Computed values

Ti2Si5C7 [R3m] by PET-OMat-S (machine-learned potential) -> elastic constant C44 56.46 GPa, Poisson's ratio (Hill average) 0.274
Mg2PtPd [No. 65] by PET-OMAD-S (machine-learned potential) -> bulk modulus 114 GPa
Sc2AlInN4 [No. 6] by PET-OMAD-S (machine-learned potential) -> formation energy -1.2 eV per atom
tetrataenite (NiFe) by PBEsol -> density of states within about 0.4 eV of the Fermi level 0.839 states/eV per atom, spin polarisation near the Fermi level -20.22 %, largest spin moment on one atom 2.572 μB [expt.: Fe0.5Ni0.5 (alloy, Fm-3m): ordered moment 2.6 μB (for Fe, neutron diffraction and magnetometry)]
AgBi2S3F [No. 11], substitutional phosphorus on the sulfur site (6-fold site), 1 of 12 replaced by r2SCAN+D3(BJ)+SOC -> substitution energy 1.6 eV
InNiO3 [No. 161] by HSE06 -> theoretical band gap 0.0 eV
ordered Ga0.5In0.5As [No. 26], (110)-oriented surface, slab thickness = 7.2 Å by optB88-vdW -> theoretical smallest direct gap 1.056 eV [expt.: Ga0.5In0.5As (alloy, F-43m): band gap 0.72 eV (polycrystal, 300 K, direct, n = 5e16 to 2.5e18 cm-3, photoconductivity)]
RuAgCu2 [No. 156] by r²SCAN (remark: doubtful) -> formation energy 0.3 eV per atom
Cs2MnBr6, (111) thin film, thickness t ≈ 12 Å (ordered-cell indices) by LDA -> theoretical band gap 0.7 eV
PdIn [Pm-3m], Ru substituting for In, 1 in 16 by r²SCAN -> density of states within about 0.4 eV of the Fermi level 0.412 states/eV per atom
Cd5ZnSe3Te3 [No. 156], neutral selenium monovacancy (site 2 of 3), 36-atom simulation cell, with respect to the elemental phases by r²SCAN -> formation energy 3.5 eV
SrMg2Rh2 [No. 127] by LDA -> density of states within about 0.2 eV of the Fermi level 0.356 states/eV per atom